First-principles data

compound; space group; case; functional; remark; defect formation energy [eV]
ordered ZnSe₀.₅Te₀.₅; No. 160; neutral vacant Te site, biaxially strained by +0.5% in the (0001) plane ({111} in cubic notation), cell of 28 atoms, elemental reference states; r²SCAN; doubtful: it includes the strain energy of another functional's geometry; 2.9
ordered Ge₀.₁Si₀.₉; No. 8; neutral Li interstitial, in the silicon-rich limit, using a cell of 30 atoms; r²SCAN; -; 0.4
2H-CuGaO₂; -; neutral vacant Cu site, 32-atom simulation cell, with respect to the elemental phases; PET-MAD-S 1.6 (machine-learned potential); -; 1.0
ordered Si₂.₅Ge₁.₅C; No. 8; neutral vacant C site (site 1 of 2), 30-atom simulation cell, with respect to the elemental phases; SevenNet-l3i5 (machine-learned potential); doubtful: it relaxed to a cell whose proportions differ from the given one's by over 8%; 1.5
Ge2PbC3; P3m1; neutral Ge vacancy (site 1 of 2), 24-atom cell, from the pure elements; r²SCAN; -; 0.5
Ga4Se3S; P3m1; neutral Ga-on-S antisite, 32-atom cell, from the pure elements; PBE+D3(BJ); -; 3.2
ZrSiC2; R3m; neutral C vacancy (next to 1 Si), under +3.6% of biaxial strain in the (0001) plane (on the ordered crystal's own axes), 28-atom cell, from the pure elements; r²SCAN; doubtful: it includes the strain energy of another functional's geometry; 1.5
PdSe₂; No. 205; neutral vacant Pd site, in the palladium-rich limit, using a cell of 24 atoms; GGA-PBE; -; 0.7
MgCd₄ZnSe₆; No. 8; neutral vacant Cd site (site 4 of 4), 36-atom simulation cell, with respect to the elemental phases; r²SCAN; -; 3.8
WTi₃Si₄; No. 25; neutral vacant W site, 32-atom simulation cell, with respect to the elemental phases; PET-OMAD-S (machine-learned potential); -; 1.7
ordered W₀.₅Mo₀.₅Se₂; No. 187; neutral Se antisite on the W site, 24-atom simulation cell, with respect to the elemental phases; MACE-MPA-0+D3(BJ) (machine-learned potential); -; 3.6
ordered In₀.₇₅Al₀.₂₅N; No. 6; neutral vacant N site (site 3 of 4), 32-atom simulation cell, with respect to the elemental phases; GGA-PBE; -; 1.9
Co2NiSi6; C2/m; neutral Ni vacancy, 36-atom cell, from the pure elements; GGA-PBE; -; 2.4
AgInTe2; R-3m; neutral Te-on-Ag antisite, 28-atom cell, from the pure elements; GGA-PBEsol; -; 0.3
FeB-type TiSi; -; neutral C interstitial, in the titanium-rich limit, using a cell of 32 atoms; GGA-PBEsol; doubtful: it includes the strain energy of another functional's geometry; 1.6
ordered Ga₀.₅Al₀.₅As₀.₅Sb₀.₅; No. 160; neutral As antisite on the Ga site, +0.8% biaxial epitaxial strain on (0001) (ordered-phase indexing), 28-atom simulation cell, elemental phases as reference; LDA; doubtful: it includes the strain energy of another functional's geometry; 1.3
Ge3Si; P3m1; neutral Ge vacancy (site 6 of 6), 32-atom cell, Ge-rich; GGA-PBE; doubtful; 2.3
Nb₂CN; No. 59; neutral native C interstitial, 32-atom simulation cell, with respect to the elemental phases; GGA-PBE; doubtful: it includes the strain energy of another functional's geometry; 4.8
ZnGePAs; R3m; neutral Zn vacancy, 28-atom cell, from the pure elements; SevenNet-0 (machine-learned potential); -; 2.2
Li₂Zn; No. 8; neutral vacant Li site (site 2 of 2), in the zinc-rich limit, using a cell of 27 atoms; GGA-PBE; -; 0.6
Ta2WMoS8; Pmm2; neutral Ta interstitial, 24-atom cell, from the pure elements; MACE-MPA-0 (machine-learned potential); doubtful: it includes the strain energy of another functional's geometry; 0.4
ordered In₀.₈Ga₀.₂P₀.₈As₀.₂; No. 8; neutral As antisite on the P site (site 3 of 4), 30-atom simulation cell, with respect to the elemental phases; GGA-PBE; -; -0.1
ordered Cd₀.₂Zn₀.₈Se; No. 8; neutral Cd antisite on the Zn site (site 2 of 4), 30-atom simulation cell, with respect to the elemental phases; PBE+D3(BJ); doubtful: it includes the strain energy of another functional's geometry; 0.3
BeZnSe2; R3m; neutral H interstitial, 28-atom cell, from the pure elements; GGA-PBEsol; -; 2.0
SiO₂; No. 1; neutral vacant O site (site 7 of 8), in the silicon-rich limit, using a cell of 24 atoms; PBE+D3(BJ); doubtful: it includes the strain energy of another functional's geometry; 1.3
PdSeS; No. 29; neutral vacant Pd site, 24-atom simulation cell, with respect to the elemental phases; LDA; doubtful: it includes the strain energy of another functional's geometry; 1.7
C15 CsBi₂; -; neutral vacant Bi site, in the cesium-rich limit, using a cell of 24 atoms; WC; doubtful: it includes the strain energy of another functional's geometry; 0.3
ScAlPAs; No. 31; neutral native P interstitial, 32-atom simulation cell, with respect to the elemental phases; LDA; doubtful: it includes the strain energy of another functional's geometry; 0.9
ordered W₀.₅Mo₀.₅SeTe; No. 156; neutral W antisite on the Se site (next to 3 W), 24-atom simulation cell, with respect to the elemental phases; rev-vdW-DF2; -; 5.1
Nb2AsP; Cc; neutral Li interstitial, 32-atom cell, from the pure elements; GGA-PBEsol; -; 0.9
B2 TiOs; -; neutral vacant Ti site, in the osmium-rich limit, using a cell of 32 atoms; GGA-PBE; -; 3.6
TiNb2TaC4; P2/m; neutral Nb vacancy (site 1 of 2), 32-atom cell, from the pure elements; PET-OMAD-S (machine-learned potential); -; 5.4